First-principles data

formula, symmetry, case, functional, remark, result
TiTaNbAl, F-43m, in the TiTaMoAl lattice, SOGGA, -, DOS near E_F (about ±0.2 eV) 0.849 states/eV per atom; mean Fermi speed 3.109 10⁵ m/s
molybdenum dinitride (MoN2), P-6m2, -, B1WC, -, average volume per atom 9.2 Å³/atom
Rh2CuAl2, P3m1, -, PBEsol, -, average volume per atom 14.7 Å³/atom
LiYAuGa, F-43m, -, r2SCAN, -, formation energy per atom -0.70 eV/atom
ZrTi2Se6, P-3m1, -1.2% uniaxial strain parallel to [1-100], rVV10, -, DOS near E_F (about ±0.2 eV) 0.281 states/eV per atom; strain energy E_s 0.982 meV per atom; uniaxial stress σ (positive in tension) -1.126 GPa
PbCdS2, Amm2, -, SCAN+rVV10, -, average volume per atom 23.7 Å³/atom
AlAsSnSe, P3m1, -, AFQMC, -, atomisation energy per atom 3.605 eV/atom
ordered Sn0.5Ge0.5O, P4/nmm, -, rev-vdW-DF2, -, calculated bandgap 1.09 eV
Cd2Sn3O8, C2/m, -, r2SCAN+D3(BJ), doubtful: it includes the strain energy of another functional's geometry, formation energy per atom -1.69 eV/atom
MgSiP2, Cm, -, HSE06, doubtful: it includes the strain energy of another functional's geometry, formation energy per atom -0.43 eV/atom
W3N2, R-3m, -, r2SCAN, -, formation energy per atom 0.05 eV/atom
Mg4AgPt3Sb4, P-43m, -, PET-OMAD-S (machine-learned potential), -, "G_VRH 30.65 GPa; isotropic Young's modulus in the Voigt–Reuss–Hill (VRH) scheme 81.96 GPa; max. Γ phonon freq. (computed cell) 244.7 cm⁻¹; alloy formation enthalpy from the F-43m parent compounds MgPtSb and MgAgSb 0.258 meV per atom; Poisson's ratio (Voigt–Reuss–Hill average) 0.337; speed of sound (longitudinal, polycrystalline) 3.856 km s⁻¹"
gold (Au), R-3m, -, RPA@r2SCAN, -, energy relative to fcc 14.78 meV per atom
In2Ge2Ga2Te3Se3, Amm2, -, HSE06, -, formation energy per atom -0.24 eV/atom
CaPdGa2Si, Imm2, -, PBEsol, -, "speed of sound (longitudinal, polycrystalline) 4.883 km s⁻¹; shear sound speed (polycrystalline) 2.538 km s⁻¹; elastic-constant Debye temperature T_D 323.5 K"
tetragonal zircon bismuth vanadate, -, +0.8% equibiaxial strain in (001), r2SCAN, -, strain energy E_s 1.092 meV per atom; ⟨σ_∥⟩ (tension positive) 1.486 GPa